aqueous cleavage of the Si-N bond of SiCl(OH)2-NHSiH3 (a cluster model of nitride with leftover Cl) by HF, 3 additional explicit water molecules, 1 M etchant, associative mechanism
functional: ωB97M-V/C-PCM//B3LYP-D4
remark: this method missed its lab check; in ωB97M-V/SMD it lies below a neighboring minimum, so is no barrier from that side
ΔG(separated reactants → TS2) at 25 °C (H transfer): 10.4 kJ/mol

the aqueous cleavage of the Si-N bond of Si(NH2)2(OH)-NHSiH3 (a cluster model of silicon nitride) by F⁻ with NH4⁺, 3 further explicit waters, etchant at 1 mol/L, its parts already together, associative path
functional: ωB97M-V/C-PCM//B3LYP-D4
remark: this method missed its lab check; in ωB97M-V/SMD it lies below a neighboring minimum, so is no barrier from that side
ΔG(separated reactants → TS2) at 25 °C (H transfer): 28.9 kJ/mol
free energy of the third activated complex (H transfer) relative to the sum of the individual reactant free energies at 25 °C: 4.2 kJ/mol

aqueous cleavage of the Si-O bond of Si(OH)3-OH by HF2⁻ with NH4⁺, 3 extra explicit H2O, [preassociated etchant] = 1 M, associative mechanism
functional: ωB97M-V/C-PCM//B3LYP-D4
remark: this method missed its lab check; in ωB97M-V/SMD it lies below a neighboring minimum, so is no barrier from that side
ΔG(separated reactants → TS2) at 25 °C (H transfer): 38.6 kJ/mol

the aqueous cleavage of the Ge-Ge bond of GeHF2-GeH3 (a cluster model of germanium) by HF2⁻, 3 further explicit waters, etchant at 1 mol/L, associative path
functional: PBE0-D3(BJ)/SMD//B3LYP-D4
remark: this method missed its lab check; in ωB97M-V/SMD it lies below a neighboring minimum, so is no barrier from that side
TS2 free energy at 25 °C referenced to infinitely separated reactants (Ge-F bond forming, 2 H transfers): 61.5 kJ/mol

H3PO4-aided aqueous reaction of water with the SiCN model cluster Si(OH)3-N(CH3)2 that breaks the Si–N bond, 3 additional explicit water molecules, 1 M etchant, associative mechanism
functional: ωB97M-V/SMD//B3LYP-D4
remark: this method missed its lab check; in ωB97M-V/SMD it lies below a neighboring minimum, so is no barrier from that side
ΔG(separated reactants → TS2) at 25 °C (H transfer): -15.9 kJ/mol

neutral Ge–O bond hydrolysis in GeCl(OH)2–OGeH3 (GeO2 cluster model) in water, 3 additional explicit water molecules, pure water, associative mechanism
functional: r²SCAN-D4/SMD//B3LYP-D4
remark: this method missed its lab check; in ωB97M-V/SMD it lies below a neighboring minimum, so is no barrier from that side
ΔG(separated reactants → TS2) at 25 °C (H transfer): 5.9 kJ/mol
free energy of the third activated complex (H transfer) relative to the sum of the individual reactant free energies at 25 °C: -2.0 kJ/mol

aqueous Si-N acid hydrolysis of Si(NH2)3-NHSi(OH)3 (SiN cluster model) with H3O⁺, 3 additional explicit water molecules, 1 M etchant, associative mechanism
functional: r²SCAN-D4/SMD//B3LYP-D4
remark: this method missed its lab check; in ωB97M-V/SMD it lies below a neighboring minimum, so is no barrier from that side
ΔG(separated reactants → TS2) at 25 °C (H transfer): -22.0 kJ/mol

the aqueous cleavage of the Ge-F bond of [GeF4-F]⁻ by water, 3 further explicit waters, in pure water, associative path
functional: PBE0-D3(BJ)/SMD//B3LYP-D4
remark: this method missed its lab check; in ωB97M-V/SMD it lies below a neighboring minimum, so is no barrier from that side
ΔG(separated reactants → TS2) at 25 °C (H transfer): -18.2 kJ/mol

aqueous Ge(OH)3-OGe(OH)3 + HBr reaction (Ge–O cleavage, GeO2 cluster model), 3 extra explicit H2O, [preassociated etchant] = 1 M, associative mechanism
functional: ωB97M-V/SMD//B3LYP-D4
remark: this method missed its lab check; in ωB97M-V/SMD it lies below a neighboring minimum, so is no barrier from that side
ΔG(separated reactants → TS2) at 25 °C (H transfer): 20.7 kJ/mol

aqueous cleavage of the Si-N bond of Si(NH2)2F-NHSiH3 (a cluster model of silicon nitride) by HO2⁻ (keeping its O-O bond), 3 additional explicit water molecules, 1 M etchant, associative mechanism
functional: ωB97M-V/C-PCM//B3LYP-D4
remark: this method missed its lab check; in ωB97M-V/SMD it lies below a neighboring minimum, so is no barrier from that side
ΔG(separated reactants → TS2) at 25 °C (H transfer): 28.7 kJ/mol

the aqueous cleavage of the Ge-O bond of GeH3-OH by HCl, 3 further explicit waters, etchant at 1 mol/L, its parts already together, associative path
functional: LC-ωPBE-D3(BJ)/SMD//B3LYP-D4
remark: this method missed its lab check; no saddle was found, so a constrained structure stands in for it
G_rel(TS2) at 25 °C (Ge–O bond rupture, isolated reactants = 0): -0.2 kJ/mol

the aqueous cleavage of the B-O bond of B(OH)2-OSi(OH)3 (a cluster model of borosilicate glass) by HF with acetic acid, 3 further explicit waters, etchant at 1 mol/L, its parts already together, associative path
functional: r²SCAN-D4/SMD//B3LYP-D4
remark: this method missed its lab check; in ωB97M-V/SMD it lies below a neighboring minimum, so is no barrier from that side
ΔG(separated reactants → TS2) at 25 °C (H transfer): 12.0 kJ/mol